DFT results

Cd2N2S3Se3 (space group P1, no. 1); vdW-DF-cx (remark: doubtful: it includes the strain energy of another functional's geometry); mixing energy relative to CdNSe3 and CdNS3 in the R-3 structure -4.854 meV/atom